Within RPBE-D3//r2SCAN+rVV10, SiMe3Cl adsorbed on aminated monoclinic HfO2(001), with 3.8 bridging NH2 and 3.8 bridging OH per nm² (coverage 0.95 per nm², reacted: split into SiC3H9 (on N) and Cl (on Hf), 1 Si-Cl bond opened) (remark: not checked against measurements; the surface is metastable, as it has a lower form; other products may be lower) is found to have a reactive adsorption energy from the gas (negative if exothermic) of -0.97 eV.

The band of the twist of NH2 bonded to Al and Hf (mixed with the wag of NH2 bonded to Al and Hf; one mode per cell) at the reacting site after the step N-H* + Hf(NMe2)4 → N-Hf(NMe2)3* + HNMe2 on AlN(10-10), with one NH2 on each top Al and one H on each top N (0.9 nm² cell) was studied in PBEsol (remark: not checked against measurements; the product may have lower forms), where its infrared intensity (per cell, field normal to the surface) equals 17 km/mol.

the reaction Ni(Me-amd)* → Ni(CH3NC(CH3)NCH2)* + H* on Ni/Si-terminated NiSi(111) (Me-amd: N,N'-dimethylacetamidinate) was studied in rev-vdW-DF2 (remark: the barrier may be too low, as DFT didn't follow the whole path), where its C-H distance in the transition state (breaking bond) equals 1.69 Å, its magnitude of the transition state's imaginary frequency (rigid slab) equals 849 cm-1, its net Bader charge on the adsorbate in the transition state equals -0.72 e and its zero-point correction to the forward barrier equals -0.16 eV.

Within harmonic transition-state theory on r2SCAN+rVV10//rev-vdW-DF2, the dissociation of adsorbed B2 to 2 adsorbed B atoms on the Si termination of tetragonal MoSi₂(112) (remark: the same calculation in rev-vdW-DF2 missed its lab check on barriers; the surface itself rearranges; the barrier may be far too high, as the path may not begin at the reactant's lowest pose; only an estimate, as no saddle converged) is found to have a log10 of the forward rate constant in s⁻¹ (200 °C) of 1.4, a log10 of the forward rate constant in s⁻¹ (300 °C) of 3.5 and a log10 of the forward rate constant in s⁻¹ (400 °C) of 5.0.

Within B2GP-PLYP-D3(BJ)//ωB97X-D3(BJ), dissociative ionization of gas-phase N₂O by electron impact to give N₂⁺ + O + 2e⁻ (parent molecule: nitrous oxide) (remark: this method's mean absolute error is over its lab check's limit) is found to have a thermochemical threshold energy at 0 K of 17.27 eV.

An ordered monolayer of the carboxylic acid C12H24O3 (R-COOH → RCOO* + ½ H2, R = 11-hydroxyundecyl) on bare W(110) (4.72 molecules per nm², 1 per cell) was studied in rev-vdW-DF2 (remark: not checked against measurements), where its reaction energy per molecule (from the uncoated surface and the gas, negative if favourable) equals -3.12 eV, its reaction energy per area (from the uncoated surface and the gas, negative if favourable) equals -14.7 eV/nm² and its work function of the uncoated surface equals 5.07 eV.

Within r2SCAN-D4//ωB97X-D3(BJ), the gas-phase dissociative ionization e⁻ + PMe2 → PMe + CH3⁺ + 2 e⁻ (remark: not checked against measurements) is found to have a thermochemical threshold energy at 0 K of 12.87 eV.

Within HSE06 on r2SCAN geometries, a Zn atom (bonded to 4 O at 1.93 to 2.09 Å) in amorphous In-Ga-Zn-O (In:Ga:Zn = 2:1:2) (defect-free, melt-quenched sample 4) (remark: such values missed their lab check; a learned potential made the glass) is found to have a quadrupole coupling C_Q of ⁶⁷Zn of -28.7 MHz.